Simulation summary

r²SCAN+rVV10 predicts that P4/mmm CoPt(101) on Pm-3m VRh3(111) has a work of separation per unit area of 4.82 J m⁻², a shortest interatomic distance across the interface of 2.62 Å and a contact potential of -0.0537 eV. r²SCAN+rVV10 predicts that GaSb(110) on top of cubic CuI(110) has a work of separation per unit area of 0.820 J m⁻², a shortest interatomic distance across the interface of 2.48 Å and a dipole-induced potential shift at the interface of 0.0266 eV. r²SCAN+rVV10 predicts that MoSe2(0001) on top of BaMg2Sb2(0001) has a work of separation per unit area of 0.402 J m⁻², a shortest interatomic distance across the interface of 2.93 Å and a dipole-induced potential shift at the interface of 0.0911 eV. r²SCAN+rVV10 gives MoN(11-20) on top of Ti(0001) a work of separation per unit area of 5.57 J m⁻², a shortest interatomic distance across the interface of 2.11 Å and a contact potential of -0.606 eV. r²SCAN+rVV10 gives Im-3m V(110) on P4/nmm BaZrN2(001), fit 2 (remark: this method failed a lab check: work of separation) a work of separation per unit area of 1.18 J m⁻². r2SCAN predicts that Ca5Si3 on Ge(001) has an interfacial energy σ of -0.126 J m⁻². r²SCAN+rVV10 gives Cmcm SrSn(010) on Cmcm NiB(010) a work of separation per unit area of 1.29 J m⁻², a shortest interatomic distance across the interface of 2.73 Å and a contact potential of -3.07 eV. HSE06 predicts that Ba3GaO5 [I4/mcm] has a calculated band-gap energy of 0.00 eV. r²SCAN+rVV10 gives ScAl3C3(0001) on top of hexagonal GaN(0001)A, coincidence cell 2 a work of separation per unit area of 3.57 J m⁻², a shortest interatomic distance across the interface of 2.01 Å and a dipole-induced potential shift at the interface of -0.664 eV. r²SCAN+rVV10 with HSE06 band edges predicts that RuSe2(100) with a FeGa3(001) overlayer has a band offset VBM(FeGa3) − VBM(RuSe2) of 0.142 eV and a band offset CBM(FeGa3) − CBM(RuSe2) of -0.164 eV. r²SCAN+rVV10 gives Cs2TeBr6(100) on top of Cu2ZnSnS4(001) a shortest interatomic distance across the interface of 2.90 Å. r²SCAN+rVV10 with HSE06 band edges predicts that LiZnN(110) with a LiOH(001) overlayer, coincidence cell 2 has a band offset VBM(LiOH) − VBM(LiZnN) of -3.77 eV and a band offset CBM(LiOH) − CBM(LiZnN) of 0.521 eV. r²SCAN+rVV10 predicts that SiTe2(0001) on top of AlGaN2(010) [wurtzite (10-10)], coincidence cell 2 (remark: this method failed a lab check: work of separation) has a work of separation per unit area of 0.461 J m⁻². HSE06 + spin-orbit coupling gives GaAs0.6875P0.3125/Al0.4375Ga0.5625As on GaAs(001) a band offset CBM(Al0.4375Ga0.5625As) − CBM(GaAs0.6875P0.3125) of 0.202 eV, a band offset VBM(GaAs0.6875P0.3125) − VBM(Al0.4375Ga0.5625As) of 0.164 eV, a calculated bandgap of GaAs0.6875P0.3125 of 1.55 eV and a calculated bandgap of Al0.4375Ga0.5625As of 1.92 eV. r²SCAN+rVV10 gives Ru(10-10) on top of Sr2Ru3O10(100) a work of separation per unit area of 2.22 J m⁻², a shortest interatomic distance across the interface of 1.80 Å and a contact potential of 0.747 eV. r²SCAN+rVV10 with HSE06 band edges gives Na2O(111) covered by Au(111) (remark: this method failed a lab check: a barrier's change between two metals on one substrate) a Schottky barrier Φ_n of 2.66 eV and a Schottky barrier Φ_p of 0.928 eV. r²SCAN+rVV10 gives Nb3S4(10-10) on top of CaMg2N2(0001) a shortest interatomic distance across the interface of 1.97 Å and a dipole-induced potential shift at the interface of 1.72 eV. r²SCAN+rVV10 with HSE06 band edges gives a MoSeTe/PtTeS van der Waals heterostructure (remark: unreliable, as it has next to no gap; this method failed a lab check: barrier for holes) a band offset VBM(PtTeS) − VBM(MoSeTe) of -1.12 eV. r²SCAN+rVV10 predicts that a WSi2N4/HfNI van der Waals heterostructure has a binding energy E_b of 18.2 meV/Å^2, a vertical distance between the layers of 3.52 Å and an interface dipole (ID) of -0.0777 eV. r²SCAN+rVV10 gives Na(100) on top of HgIn(11-20) a work of separation per unit area of 1.10 J m⁻², a shortest interatomic distance across the interface of 3.06 Å and a contact potential of -1.40 eV. r²SCAN+rVV10 with HSE06 band edges predicts that SrMg2As2(0001) covered by Sb2Te(0001) (remark: this method failed a lab check: a barrier's change between two metals on one substrate) has a Schottky barrier Φ_n of 1.70 eV and a Schottky barrier Φ_p of 0.154 eV. HSE06 with r²SCAN's spin-orbit shift gives a PbI2/BiOBr van der Waals heterostructure a calculated bandgap of BiOBr of 3.08 eV and a calculated bandgap of PbI2 of 2.54 eV. HSE06 with r²SCAN's spin-orbit shift predicts that an In2Se3-tet/WTeSe van der Waals heterostructure has a calculated bandgap of WTeSe of 1.49 eV and a calculated bandgap of In2Se3-tet of 1.50 eV. r²SCAN+rVV10 gives P41212 MgAs4(100) on P4mm BaTiO3(110) a work of separation per unit area of 0.779 J m⁻², a shortest interatomic distance across the interface of 1.86 Å and a dipole-induced potential shift at the interface of 0.860 eV.